DFT results

compound  space group  case  theory  remark  result
intermetallic FePdMnNi  No. 12  -  PBEsol  doubtful  DOS near E$_{F}$ (about ±0.4 eV) 1.203 states/eV per atom; spin polarization P close to the Fermi level -16.39 %; largest atomic spin magnetic moment 2.654 Bohr magnetons
calcium magnesium antimonide CaMgSb$_{2}$  -  (100) thin film, t$_{film}$ ≈ 9 Å, surface ∥ parent {100}_tet  PBEsol  doubtful: the gap is so narrow that the bands may be crossed or inverted  theoretical bandgap 0.08 eV
Cd1 Li1 P1 Se4(100) surface  No. 82  12.4-Å-thick slab  HSE06  -  theoretical bandgap 2.94 eV
Cs3RbBr4  Cmmm  Te substituting for Br (next to 5 Cs and 1 Rb), 1 in 16  PBEsol  -  theoretical widest DOS gap near the Fermi level E$_{F}$ 2.845 eV; theoretical E$_{gap}$ (HOMO-LUMO) 0.122 eV
yttrium platinum aluminum silicide Y$_{2}$Pt$_{3}$AlSi$_{4}$  No. 115  -  r²SCAN  -  a 4.057 Å; lattice constant c 10.43 Å
ordered Cd$_{0.2}$Hg$_{0.8}$S$_{0.4}$Se$_{0.6}$(100) surface  No. 44  4.3-Å-thick slab  r²SCAN  -  surface formation energy 0.20 J m-2
Cu2CdGeSeTe3  Cm  (010) surface, 8.5 Å film  HSE06  -  theoretical bandgap 1.56 eV
intermetallic Ta$_{2}$ReMn  No. 51  -  r²SCAN  -  density 16.43 g cm⁻³; mean NN distance 2.659 Å; a 4.434 Å; lattice parameter b 3.128 Å; lattice constant c 8.788 Å; average distance from Re to its 14 nearest neighbors 2.904 Å
La5 O1 Si3  No. 69  point defect Va$_{\mathrm{La}}^{×}$ (17-fold site), supercell of 36 atoms  HISS  -  DOS near E$_{F}$ (about ±0.4 eV) 0.473 states/eV per atom
As4 Ga4 S1 Zn1  No. 160  -  r²SCAN  -  atomic volume 22.2 Å3/atom
ordered InTe$_{0.5}$Se$_{0.5}$  No. 186  -  r2SCAN+D3(BJ)  -  theoretical min. direct gap 0.573 eV
intermetallic LuIrSn(10$\bar{1}$0) surface  No. 189  6.4-Å-thick slab  HSE12  -  DOS near E$_{F}$ (about ±0.2 eV) 0.657 states/eV per atom
intermetallic TiIr(010) surface  No. 63  4.1-Å-thick slab  r2SCAN+SOC  -  work function Φ 4.39 eV
Rh2Ni3  Immm  (001) surface, 12.8 Å film  r2SCAN+rVV10  -  DOS near E$_{F}$ (about ±0.2 eV) 0.904 states/eV per atom; spin polarization P close to the Fermi level -58.24 %; largest atomic spin magnetic moment 1.142 Bohr magnetons
ordered V$_{3}$W$_{0.5}$Mo$_{0.5}$  No. 38  point defect Mn$_{\mathrm{Mo}}$, 1 in every 4 substituted  PBEsol  -  substitution energy E$_{sub}$ -0.22 eV
Br1 Cs5 H4  No. 12  point defect Va$_{\mathrm{H}}^{×}$ (site 1 of 2), supercell of 30 atoms  DSH  -  theoretical widest DOS gap near the Fermi level E$_{F}$ 3.058 eV; theoretical E$_{gap}$ (HOMO-LUMO) 2.214 eV; net spin magnetic moment per cell 1 Bohr magnetons; largest atomic spin magnetic moment 0.023 Bohr magnetons
barium gold indium germanide BaAuIn$_{2}$Ge  No. 107  -  OFR2  doubtful: it includes the strain energy of another functional's geometry  E$_{f}$ -0.57 eV/atom
Pt2 Se3 Te3 Zr1  No. 8  -  r2SCAN+D3(BJ)  -  atomic volume 24.4 Å3/atom
tin platinum selenide Sn$_{2}$PtSe$_{6}$  No. 162  nanosheet, number of layers: 2  optB88-vdW  -  conduction band minimum below the vacuum level 4.84 eV
scandium hafnium nitride Sc$_{3}$Hf$_{5}$N$_{8}$  No. 166  -  SevenNet-0 (machine-learned potential)  -  Hill-averaged shear modulus G$_{H}$ 100.6 GPa; E$_{VRH}$ 265.0 GPa; C$_{11}$ 374.2 GPa; C$_{12}$ 172.0 GPa; C$_{13}$ 184.5 GPa; C$_{33}$ 345.0 GPa
intermetallic Ti$_{4}$PtZn  -  (101) thin film, around 9 angstroms thick, outermost titanium swapped out for niobium  r²SCAN  -  DOS near E$_{F}$ (about ±0.2 eV) 0.941 states/eV per atom
O7 P2 Sr2(110) surface  No. 12  5.7-Å-thick slab  SevenNet-0+D3(BJ) (machine-learned potential)  -  surface formation energy 0.82 J m-2
Li2PbGeCl6  R3  -  PBEsol  -  hole conductivity effective mass (directional harmonic mean) 2.884 m_0; Hill-averaged shear modulus G$_{H}$ 8.25 GPa; E$_{VRH}$ 21.67 GPa; C$_{11}$ 33.34 GPa; C$_{12}$ 19.03 GPa; C$_{13}$ 11.44 GPa
Cu3GeTe4  I-42m  -  vdW-DF3-opt1  -  DOS near E$_{F}$ (about ±0.4 eV) 0.426 states/eV per atom